Calculated properties

aluminum (110) surface, bare before adsorption, with 26.7 × 10¹⁴ F atoms/cm² adsorbed, removal of one surface atom as AlF(g), in-plane supercell area: 0.90 nm2 by RPBE//r²SCAN+rVV10 (remark: not checked against measurements; a rebuilt layer, which a real surface needn't reach; an upper bound) → E_removal (easiest site found, any ligands from the surface) 2.92 eV
Ge(100)-p(2×2) + 1.6 HCl/nm², adsorbed on the bare buckled-dimer surface, removal of one surface atom as GeCl(g), in-plane supercell area: 1.28 nm2 by RPBE//r²SCAN+rVV10 (remark: not checked against measurements; an upper bound) → E_removal (easiest site found, any ligands from the surface) 3.62 eV
OH/H-terminated Si(100)-(2×1), one OH and one H per dimer with the OH all on one side of the row, with 2.5 OH per nm² replaced by F, removal of one surface atom as SiF2(g), in-plane supercell area: 1.18 nm2 by rev-vdW-DF2//r²SCAN+rVV10 (remark: not checked against measurements; an upper bound) → E_removal (easiest site found, any ligands from the surface) 4.47 eV
previously adsorbate-free (110) face of rutile-structure TiO2 in which 2 fluorine atoms take the place of each of 1.7 oxygen atoms per nm², removal of one surface atom as TiF4(g), in-plane supercell area: 1.15 nm2 by r²SCAN+rVV10 (remark: not checked against measurements; a rebuilt layer, which a real surface needn't reach; an upper bound; sensitive to the slab's thickness) → E_removal (easiest site found, any ligands from the surface) 6.60 eV